Computed values

* decomposition of chemisorbed or physisorbed SiI2CH2CHCH2 to surface-bound SiICH2CHCH2 and I on Co/Si-terminated CoSi2(110): harmonic transition-state theory on r2SCAN+rVV10//rev-vdW-DF2 (remark: the same calculation in rev-vdW-DF2 missed its lab check on barriers; the surface itself rearranges) base-10 logarithm of the per-site reverse rate constant in s⁻¹ at 300 °C and unit coverages 10.0
* 4H-SiC(0001), with one OH on each top Si atom, ordered monolayer of the silanetriol C4H12O3Si (O-H* + R-Si(OH)3 → O-Si(OH)2R* + H2O, R = butyl), 4.88 molecules per nm², 2 per cell: BEEF-vdW on rev-vdW-DF2 geometries (remark: this kind of calculation missed its lab check; on the hexagonally stacked one of this polytype's two terraces; such changes were mostly too negative; the silanes aren't cross-linked; the uncoated slab has two close forms, which differ in work function) change in work function after coating, taken as the vacuum-level step with band bending neglected -0.27 eV
* the reaction SiBr2I* → SiBrI* + Br* on Si/Ti-terminated C54-TiSi2(131) (axes a < b < c): rev-vdW-DF2 (remark: not checked against measurements; a bond is so stretched that an adsorbate may be little more than its pieces) energy change of the surface reaction, each species adsorbed on its own -1.19 eV
* α-gallium(III) nitride, pair made of N-site P and Be in an interstitial position, charge +1, spin 1/2, about Cs symmetry, nucleus: N with 4 Ga at 1.93 to 1.95 Å, 2.89 Å from the atom with the most spin: DD-PBE0 on HSE06 geometries (remark: this charge is never the stable one) isotropic part of the nitrogen-14 hyperfine tensor 47.1 MHz, ¹⁴N dipolar HFCC A_dip (A∥ = A_iso + 2A_dip) 2.95 MHz, ¹⁴N NQCC -0.19 MHz, Voronoi atomic spin population ρ 0.072 electrons
* gas-phase dissociation PCl2(SMe)⁺ → PCl2 + SMe⁺ (rearranged): ωB97M-V//ωB97X-D3(BJ) (remark: not checked against measurements) energy of dissociation at 0 K 1.56 eV
* amorphous In-Zn oxide (In:Zn = 5:1), In atom (bonded to 5 O; 3.45 Å from the defect) at interstitial H (charge +1; as a hydroxyl; nearest metals In at 2.6 Å, In at 2.6 Å, In at 2.6 Å, In at 2.8 Å and In at 3.4 Å): HSE06 on r2SCAN geometries (remark: such values missed their lab check, which had only other elements; a learned potential made the glass) ¹¹⁵In quadrupolar coupling constant C_Q 188 MHz
* InGaZnO4 (amorphous, low density, 5.24 g/cm³), Ga atom (with a share of the trapped electrons; neighbours O at 1.86, 1.93 and 1.93 Å; nearest metal Ga at 2.55 Å; 1.32 Å from the defect) at an O vacancy (charge 0; the missing O was bonded to 2 Ga and 1 Zn; nearest metals Ga at 1.3 Å, Ga at 1.5 Å, Zn at 3.1 Å, Ga at 3.9 Å and In at 3.9 Å): LAK ΔSCF on r2SCAN geometries (remark: not checked against measurements; a learned potential made the glass) Ga 2p core-level binding energy shift relative to the Ga average in the defect-free film -0.43 eV
* diamond (carbon), substitutional Ba, charge state -2: HSE06 hybrid DFT (remark: from a small supercell, whose images affect the defect strongly) interatomic separation r(Ba-C) for the 4 C atoms closest to Ba 2.08 angstrom, harmonic barium–carbon stretch constant for the 4 closest carbon atoms 21.1 eV/Å²
* Si(100)-(2×1) with one OH and one H coadsorbed on each dimer in a non-alternating arrangement along the row, C atom (in C12H31MoN4; bonded to 3 H and N; C-N 1.46 Å; one of 2 alike) of reacted Mo(NtBu)2(NMe2)2 (turned into C12H31MoN4 (with H from the slab, on O)), adsorbed at a surface density of 0.42 × 10¹⁴ per cm²: r2SCAN ΔSCF on r2SCAN+rVV10 geometries (remark: its lab check passed, but had no case like this; the surface is metastable, as it has a lower form; other products may be lower) C 1s binding energy (referenced to the vacuum level of the adsorbate-free surface, calibrated to one measured line) 289.55 eV
* monoclinic hafnia, Hf-site Os, charge +3, spin 1/2, about C1 symmetry, nucleus: O with 1 Os at 1.83 Å and 2 Hf at 2.27 to 2.28 Å, 1.83 Å from the atom with the most spin: r2SCAN on HSE06 geometries ¹⁷O quadrupole coupling constant 5.92 MHz, Voronoi atomic spin population ρ 0.044 electrons
* hexagonal La2O3 in P-3m1, Si on La's site next to Y on La's site, charge +1, C1 but nearly Cs symmetry, local vibrational mode: the 4th highest of 4: r2SCAN meta-GGA kinetic energy distribution (KED) fraction for the more strongly contributing of 2 O atoms located 1.66 Å from the defect Si 0.34, fraction of the mode's kinetic energy on an O atom 1.66 Å from the defect's Si (smaller fraction of 2 such atoms) 0.24, fraction of the mode's kinetic energy localized on the defect's Si atom 0.24, squared amplitude of the normalised mass-weighted eigenvector on one O atom at a distance of 1.64 Å from the defect Si 0.14, squared amplitude of the normalised mass-weighted eigenvector on one O atom at a distance of 1.67 Å from the defect Si 0.02, tilt of the defect Si atom's oscillation direction away from the c-axis 23 degrees
* Ir(chd)* → Ir(cyclo[CH2CHCHCHCHCH])* + H* on Ir(100), chd: 1,3-cyclohexadiene: harmonic transition-state theory on RPBE//rev-vdW-DF2 lg(k_fwd/s⁻¹) at 200 °C 1.8, lg(k_fwd/s⁻¹) at 300 °C 3.5, lg(k_fwd/s⁻¹) at 400 °C 4.7, base-10 logarithm of the per-site reverse rate constant in s⁻¹ at 300 °C and unit coverages 0.5